First-principles data

LiLa4AuO8 in Cmmm, +1.5% uniaxial strain along [001]
functional: DFT-PBEsol
mean electron effective mass: 1.23 m_e

Mn₂GaAl₂Pb in P4mm, tetragonal, lattice parameters set to Mn₂GaAl₂Ge values
functional: r2SCAN+rVV10
density of states within about 0.2 eV of the Fermi level: 0.322 states/eV per atom
spin polarisation near the Fermi level: -10.79 %
largest spin moment on one atom: 2.311 μB